Computed values

crystal & symmetry & case & method & remark & result \\
\hline
rhombohedral CsScS2 & R3m & - & DFT-r2SCAN & - & lattice parameter along the a axis 3.870 Å; lattice constant c 24.05 Å; D_calc 3.864 g/cm³; average nearest-neighbor distance ⟨d_NN⟩ 2.826 Å; average distance between Sc and its 6 nearest neighbours 2.630 Å \\
monoclinic Cu2Sc2STe3 & C2 & (100) plane strained biaxially by +1.5% & DFT-HSE06 & - & calculated direct band gap 1.155 eV; strain energy 2.882 meV per atom; mean in-plane stress (negative in compression) 1.273 GPa \\
monoclinic La2C2P4ClF & Pm & - & PET-MAD-S 1.6 (machine-learned potential) & - & volume per atom 22.2 Å^3/atom \\
trigonal NaLi2AcP2 & P-3m1 & (0001) plane strained biaxially by -1.5% & DFT (LDA) & - & strain energy 3.777 meV per atom; mean in-plane stress (negative in compression) -2.069 GPa \\
rhombohedral Ca2Cu3Sn & R-3m & in the Ca2Pt3Sn lattice & DFT-r2SCAN & doubtful & basal-plane resistivity due to electron-phonon scattering at 300 K 31.68 uOhm cm; phonon-induced electrical resistivity in the c direction at 300 K 21.27 uOhm cm; λ_e-ph 0.502; average distance an electron travels between collisions at 300 K 6.269 nm \\
tetragonal Sr2RuAgN & P4/mmm & - & HSE03 & - & lowest ω_opt(Γ) (< 0 if imaginary) 33.38 1/cm \\
tetragonal Pt5AgSi & P4/mmm & - & DFT-r2SCAN & - & volume per atom 15.6 Å^3/atom \\
tetragonal Zr3Sc3Ru2Rh4 & I4/mmm & - & MACE-MPA-0 (machine-learned potential) & - & lowest ω_opt(Γ) (< 0 if imaginary) 81.36 1/cm \\